Computed values

With HISS, we obtain for vacant O site near the boundary between non-crystalline Al₂O₃ and non-crystalline InGaZn₄O₇ (5.1 Å into the amorphous Al2O3 from interface 2, total charge 0, reaction: the O vacancy + H2 → 2 H on its cations) (remark: one path at one site in one model; not checked against measurements) an energy of the final state relative to the neutral site alone and H2 in the gas of -0.96 eV.

Calculations on vacant O site near the boundary between non-crystalline HfO₂ and non-crystalline InGa₃Zn₂O₈ (0.7 Å into the amorphous InGa3Zn2O8 from interface 1, total charge 0, reaction: the O vacancy + H2 → 2 H on its cations) with r2SCAN+rVV10 (remark: one path at one site in one model; an end point may not be fully relaxed; the products have a lower arrangement; not checked against measurements) yield an energy of the final state relative to the neutral site alone and H2 in the gas of 1.18 eV.